AgZn2AlSe4(001) surface in #121, half a plane of Zn termination above 2 Se by DFT-r2SCAN => outer atoms move out from slab middle (Zn) -1.32 Å
hexagonal La(OH)3(10-10) surface, O termination above 2 H by DFT-r2SCAN => outer atoms move out from slab middle (O) -0.01 Å
CuV2O6 in P-1, (101) surface, ending in O over 2 O by DFT-r2SCAN => outer atoms move out from slab middle (O) 0.10 Å
Ca2BiO4 in Fd-3m, (110) surface, ending in half a plane of CaO2 over CaBiO2 by DFT-r2SCAN => outer atoms move out from slab middle (O) -0.30 Å, outer atoms move out from slab middle (Ca) -0.20 Å